DFT results

At the r²SCAN on r²SCAN+rVV10 geometries level, an N atom (in C6H23HfN6Ti; bonded to 2 C and Ti; one of 3 alike) of the adsorbed product of the step Hf-N-H* + Ti(NMe2)4 → Hf-N-Ti(NMe2)3* + HNMe2 (earlier: HfCl4 binds at N-H and loses Cl as HCl, then NH3 replaces the grafted group's Cl with NH2, releasing HCl (three times)) on (0001) face of beta-Si3N4 bearing 6.0 NH2 and 6.0 NH species per square nanometre (coverage 0.67 per nm²) (remark: the product may have lower forms) shows a ground-state q_Bader(N) of -1.25 e, a net Bader charge of the core-ionized nitrogen atom, core-hole charge included of -1.19 e, a Bader electrons gained by the adsorbate upon core-hole creation (overestimates the charge transfer) of 0.14 and an initial-state ΔBE(N 1s) range across like atoms (max − min) of 0.26 eV.